Simulation summary

Crystal; Symmetry; Method; Result
Co₂VO₃(PO₄); #8; r²SCAN+U; calculated direct band gap 2.34 eV
Zr₅MnZn₄; #123; r2SCAN; "modulus of rigidity 42.1 GPa; modulus of elasticity in tension 111 GPa; Poisson's ratio σ 0.32; D_calc 6.95 g/cm^3; incompressibility K 103 GPa; elastic anisotropy index Aᵁ 2.2"
C3H10CdCl3N; Pnma; r²SCAN+rVV10; "2p-projected electron count per N site in the occupied bands 2.9; centre of gravity of the occupied N 2p states with respect to the top of the valence band -5.98 eV; 1s-projected electron count per H site in the occupied bands 0.6; centre of gravity of the occupied H 1s states with respect to the top of the valence band -4.49 eV; 4d-projected electron count per Cd site in the occupied bands 10; centre of gravity of the occupied Cd 4d states with respect to the top of the valence band -6.26 eV"
C₆H₁₀O; #19; r²SCAN+rVV10; "m_h* along b 3.7 mₑ; hole effective mass along the a axis 4.0 mₑ"
Sr3AlP3; Cmce; r²SCAN+rVV10; bulk modulus B_0 53 GPa
ErPd₂Ge; #62; r2SCAN; "CIELAB lightness L* 78; a* (CIELAB colour) -1; b* coordinate in CIELAB colour space 5; colour coordinate C* (CIELAB) 5"
InSn₂Bi; #160; HSE06; calculated band gap with SOC 0.00 eV
SrLaAl; #194; r2SCAN; "distance between the nearest lanthanum and aluminum atoms 3.22 Å; shortest Sr–Sr bond length 3.64 Å"